First-principles data

Task: estimate the PBEsol on r2SCAN+rVV10 geometries result for a free-standing (111) slab of polar orthorhombic (Pca21) HfO$_{2}$ with 6 cation layers (polar axis c, 1×2 cell, with 2 × (OH⁻ added on the positive face and H⁺ added on the negative face), doped with 2 Y for Hf and 1 O vacancy per 90 Å² cell, dopants in the outermost cation layer at the polarization's negative face) (remark: not checked against measurements; sensitive to the arrangement of H).
Answer: Δ[E$_{vac}$(+P face) − E$_{vac}$(−P face)] on doping 0.44 eV

Task: estimate the LDA on r2SCAN+rVV10 geometries result for a freestanding ($\bar{1}$11)-oriented monoclinic ZrO$_{2}$ (P21/c) thin film with a thickness of 6 cation layers (with 2 H2O taken up on each face, doped with 1 Al for Zr and 1 interstitial H per 44 Å² cell, dopants in the outermost cation layer) (remark: not checked against measurements; sensitive to the arrangement of H).
Answer: doping-induced change in the vacuum level difference (dopant-side surface minus opposite surface) -0.44 eV

Q: What does r2SCAN on r2SCAN+rVV10 geometries give for a free-standing (0001) film of 7 cation layers cut from wurtzite (P63mc) ZnO (2×2 cell, with 2 × (OH⁻ added on the positive face and H⁺ added on the negative face), doped with 1 Be for Zn per 36 Å² cell, dopants in the outermost cation layer at the polarization's negative face) (remark: not checked against measurements; sensitive to the arrangement of H)?
A: The Δ[E$_{vac}$(+P face) − E$_{vac}$(−P face)] on doping is 0.06 eV.

Q: What does LDA on r2SCAN+rVV10 geometries give for a freestanding ($\bar{1}$11)-oriented monoclinic Hf$_{0.5}$Zr$_{0.5}$O$_{2}$ (P21/c) thin film with a thickness of 6 cation layers (Hf and Zr in alternate planes, with 2 H2O taken up on each face, doped with 1 Ge for Hf per 44 Å² cell, dopants in the outermost cation layer at the face with the higher vacuum level before doping) (remark: not checked against measurements; includes a lasting rearrangement of the host; sensitive to the arrangement of H)?
A: The change in vacuum level difference upon doping (initially higher-E$_{vac}$ face minus initially lower-E$_{vac}$ face) is -0.48 eV.

Q: What does PBEsol on r2SCAN+rVV10 geometries give for a free-standing wurtzite (P6_3mc) ZnO(0001) slab with 7 cation layers (2×2 cell, with 2 × (OH⁻ added on the positive face and H⁺ added on the negative face), doped with 1 Ca for Zn per 36 Å² cell, dopants in the outermost cation layer at the polarization's positive face) (remark: not checked against measurements; sensitive to the arrangement of H)?
A: The Δ[E$_{vac}$(+P face) − E$_{vac}$(−P face)] on doping is 0.38 eV.

Task: estimate the r2SCAN on r2SCAN+rVV10 geometries result for a freestanding (001)-oriented monoclinic Hf$_{0.5}$Zr$_{0.5}$O$_{2}$ (P21/c) thin film with a thickness of 6 cation layers (Hf and Zr in alternate planes, 2×1 cell, bare, doped with 1 Be for Hf and 1 O vacancy per 53 Å² cell, dopants in the middle layers) (remark: not checked against measurements; its sign can depend on which middle layer the dopants took).
Answer: change in vacuum level difference upon doping (initially higher-E$_{vac}$ face minus initially lower-E$_{vac}$ face) 0.32 eV

Q: What does r2SCAN on r2SCAN+rVV10 geometries give for a free-standing (111) slab of polar orthorhombic (Pca21) HfO$_{2}$ with 6 cation layers (polar axis c, 1×2 cell, with 2 × (OH⁻ added on the positive face and H⁺ added on the negative face), doped with 1 Si for Hf per 90 Å² cell, dopants in the outermost cation layer at the polarization's negative face) (remark: not checked against measurements; sensitive to the arrangement of H)?
A: The Δ[E$_{vac}$(+P face) − E$_{vac}$(−P face)] on doping is -0.30 eV.

Q: What does PBEsol on r2SCAN+rVV10 geometries give for a free-standing wurtzite (P6_3mc) GaN(0001) slab with 7 cation layers (2×2 cell, with 3 × (OH⁻ added on the positive face and H⁺ added on the negative face), doped with 1 Y for Ga per 35 Å² cell, dopants in the outermost cation layer at the polarization's negative face) (remark: not checked against measurements; sensitive to the arrangement of H)?
A: The Δ[E$_{vac}$(+P face) − E$_{vac}$(−P face)] on doping is -0.33 eV.

Task: estimate the r2SCAN on r2SCAN+rVV10 geometries result for a free-standing (0001) film of 7 cation layers cut from wurtzite (P63mc) GaN (2×2 cell, with 3 × (OH⁻ added on the positive face and H⁺ added on the negative face), doped with 1 Al for Ga per 35 Å² cell, dopants in the outermost cation layer at the polarization's positive face) (remark: not checked against measurements; sensitive to the arrangement of H).
Answer: Δ[E$_{vac}$(+P face) − E$_{vac}$(−P face)] on doping -0.06 eV

Q: What does PBEsol on r2SCAN+rVV10 geometries give for a free-standing (0001) film of 7 cation layers cut from wurtzite (P63mc) AlN (2×2 cell, with 3 × (OH⁻ added on the positive face and H⁺ added on the negative face), doped with 1 La for Al per 33 Å² cell, dopants in the outermost cation layer at the polarization's positive face) (remark: not checked against measurements; includes a lasting rearrangement of the host; sensitive to the arrangement of H)?
A: The Δ[E$_{vac}$(+P face) − E$_{vac}$(−P face)] on doping is -0.69 eV.

Q: What does PBEsol on r2SCAN+rVV10 geometries give for a free-standing (111) film of 6 cation layers cut from polar orthorhombic (Pca21) Hf0.5Zr0.5O2 (polar axis c, Hf and Zr in alternate planes, with 1 × (OH⁻ added on the positive face and H⁺ added on the negative face), doped with 2 La for Hf and 1 O vacancy per 45 Å² cell, dopants in the outermost cation layer at the polarization's negative face) (remark: not checked against measurements; sensitive to the arrangement of H)?
A: The Δ[E$_{vac}$(+P face) − E$_{vac}$(−P face)] on doping is 0.59 eV.

Task: estimate the r2SCAN+rVV10 result for a free-standing (001) film of 6 cation layers cut from polar orthorhombic (Pca21) ZrO2 (polar axis c, 1×2 cell, with 2 × (OH⁻ added on the positive face and H⁺ added on the negative face), doped with 2 Sm for Zr and 1 O vacancy per 53 Å² cell, dopants in the middle layers) (remark: not checked against measurements; the doped film is only metastable; includes a rearrangement of a face; sensitive to the arrangement of H; its sign can depend on which middle layer the dopants took).
Answer: Δ[E$_{vac}$(+P face) − E$_{vac}$(−P face)] on doping -1.40 eV

Q: What does LDA on r2SCAN+rVV10 geometries give for a free-standing (001) film of 6 cation layers cut from polar orthorhombic (Pca21) ZrO2 (polar axis c, 1×2 cell, with 2 × (OH⁻ added on the positive face and H⁺ added on the negative face), doped with 1 Be for Zr and 1 O vacancy per 53 Å² cell, dopants in the outermost cation layer at the polarization's positive face) (remark: not checked against measurements; includes a lasting rearrangement of the host; sensitive to the arrangement of H)?
A: The Δ[E$_{vac}$(+P face) − E$_{vac}$(−P face)] on doping is 0.16 eV.

Q: What does r2SCAN+rVV10 give for a freestanding ($\bar{1}$11)-oriented monoclinic ZrO$_{2}$ (P21/c) thin film with a thickness of 6 cation layers (with 2 H2O taken up on each face, doped with 2 La for Zr and 1 O vacancy per 44 Å² cell, dopants in the second cation layer) (remark: not checked against measurements; sensitive to the arrangement of H)?
A: The doping-induced change in the vacuum level difference (dopant-side surface minus opposite surface) is -0.41 eV.

Q: What does PBEsol on r2SCAN+rVV10 geometries give for a free-standing (111) slab of polar orthorhombic (Pca21) Hf$_{0.5}$Zr$_{0.5}$O$_{2}$ with 6 cation layers (polar axis c, Hf and Zr in alternate planes, with 1 × (OH⁻ added on the positive face and H⁺ added on the negative face), doped with 1 Sr for Hf and 1 O vacancy per 45 Å² cell, dopants in the outermost cation layer at the polarization's positive face) (remark: not checked against measurements; includes a lasting rearrangement of the host; sensitive to the arrangement of H)?
A: The Δ[E$_{vac}$(+P face) − E$_{vac}$(−P face)] on doping is -0.94 eV.

Task: estimate the PBEsol on r2SCAN+rVV10 geometries result for a freestanding (001)-oriented monoclinic Hf$_{0.5}$Zr$_{0.5}$O$_{2}$ (P21/c) thin film with a thickness of 6 cation layers (Hf and Zr in alternate planes, 2×1 cell, bare, doped with 1 Ba for Hf and 1 O vacancy per 53 Å² cell, dopants in the middle layers) (remark: not checked against measurements; its sign can depend on which middle layer the dopants took).
Answer: change in vacuum level difference upon doping (initially higher-E$_{vac}$ face minus initially lower-E$_{vac}$ face) -0.56 eV

Task: estimate the PBEsol on r2SCAN+rVV10 geometries result for a free-standing (101) film of 6 cation layers cut from tetragonal (P42/nmc) ZrO2 (indexed on a 3.6 × 3.6 × 5.2 Å cell, with 2 H2O taken up on each face, doped with 1 Ge for Zr per 45 Å² cell, dopants in the second cation layer) (remark: not checked against measurements; sensitive to the arrangement of H).
Answer: doping-induced change in the vacuum level difference (dopant-side surface minus opposite surface) 0.23 eV